1. C28H32CdO9 in C2: DFT (LDA) (remark: doubtful: it includes the strain energy of another functional's geometry) formation energy -0.41 eV/atom
2. MgInGaTe4 in I-4: DFT-r2SCAN (remark: doubtful: it includes the strain energy of another functional's geometry) formation energy -0.62 eV/atom
3. PbSn2Te3 in P-3m1: DFT-r2SCAN formation energy -0.34 eV/atom
4. ZrPt6Cu in P4/mmm: r2SCAN+rVV10 formation energy -0.64 eV/atom
5. TiW2 in P6_3/mmc: PET-OMat-S (machine-learned potential) formation energy 0.08 eV/atom
6. CoPtNi2Ge2 in P4mm: SevenNet-0 (machine-learned potential) formation energy -0.27 eV/atom
7. Ag5In2Sn in I4/mmm: RPA@r2SCAN formation energy 0.03 eV/atom
8. TiMo3S2Te6 in P3m1: rev-vdW-DF2 formation energy -0.45 eV/atom
9. Au2GeS3 in Imm2: DFT-HSE06 (remark: doubtful: it includes the strain energy of another functional's geometry) formation energy -0.02 eV/atom
10. Fe5Ni6Si in C2/m: DFT-HSE06 (remark: doubtful: it includes the strain energy of another functional's geometry) formation energy -0.25 eV/atom
11. K2PdSe2 in Cmc21: DFT-r2SCAN formation energy -1.04 eV/atom
12. Au2Cu3NiBi2 in Amm2: MS-PBEl (remark: doubtful: it includes the strain energy of another functional's geometry) formation energy 0.11 eV/atom